Calculated properties

Calculations on tetragonal ordered AlP₀.₈As₀.₂ (space group I4̄) with WC (remark: doubtful: it includes the strain energy of another functional's geometry) yield an energy of formation of -0.57 eV/atom. With DFT-PBE, we obtain for trigonal In₃Ga₂AlP₆ (space group P3m1) a volume of 24.0 Å³/atom. With PBEsol+D3, we obtain for triclinic ordered InSe₀.₂₅S₀.₇₅ (space group P1) (ε_biax = +1.5% in the (001) plane) (remark: doubtful) a mean electron mass of 0.27 m_e. Calculations on monoclinic Hf₃Nb₃CrN₇ (space group Cm) (ε_biax = +1.5% in the (010) plane) with SevenNet-0 (machine-learned potential) yield an energy relative to the unstrained cell of 5.893 meV/atom and a mean in-plane stress, positive in tension of 5.683 GPa. With PET-OMAD-S (machine-learned potential), we obtain for SnSi9 (space group Imm2) (remark: without LO-TO splitting) a top optical phonon of 492 cm-1. With DFT-PBE, we obtain for orthorhombic lanthanum tantalate (space group Cmmm) a computed band gap of 2.36 eV. With MACE-MPA-0 (machine-learned potential), we obtain for PdNi3Si8 (space group P4/mmm) (remark: without LO-TO splitting) a top optical phonon of 321 cm-1. With MACE-MPA-0 (machine-learned potential), we obtain for GaAl2P3 (space group I-4m2) (-1% biaxial strain in the (100) plane) a volume of 20.5 Å³/atom.